Calculated properties

With DFT (PBEsol), we obtain for the Al(Mn) defect in MnBiAsO5 [P-1, No. 2] (1 in 4) (remark: doubtful: it includes the strain energy of another functional's geometry) a substitutional energy of -1.90 eV.
With optB88-vdW, we obtain for ordered Sn0.125Ge0.75Si0.125 [R3, No. 146] a mean density of states in a window of roughly ±0.4 eV centred on EF of 0.225 states/eV per atom.
Calculations on the (11-20) surface of In2Al2P3As [P3m1] (8.1 Å film) with sX-LDA yield an E_vac − E_VBM of 5.93 eV.
Calculations on a (111)-oriented surface of scandium chromium hydride (Sc2CrH6) [Fm-3m, No. 225] (3.7 Å film) with PET-OMat-S+D3(BJ) (machine-learned potential) yield a surface energy of 1.29 J m-2.
With DFT (r2SCAN), we obtain for Li4Bi4Se3S [Cm, No. 8] a ρ_calc of 5.860 g/cm³, an average nearest-neighbor distance ⟨dNN⟩ of 2.564 Å, a cell length a of 9.396 Å, a lattice parameter b of 9.153 Å, a unit-cell parameter c of 8.803 Å and a conventional unit cell angle β of 122.0 deg.
With DFT (r2SCAN), we obtain for yttrium molybdenum oxide (YMoO3) [Pnma, No. 62] (remark: not the ground state) an E_f of -2.78 eV atom⁻¹.
Calculations on the Co(Pd) defect in intermetallic Y3Pd2Zn [P4/mmm, No. 123] (1 in 8) with AM05 yield a mean density of states in a window of roughly ±0.4 eV centred on EF of 0.724 states/eV per atom.
Calculations on Co substituting for Ag in LaAgCdP2 [P3m1] (1 in 9) with PBEsol+DMFT yield a max. long-lived d moment (PM state) of 1.876 Bohr magnetons and a maximum instantaneous local moment of a d shell of 2.015 Bohr magnetons.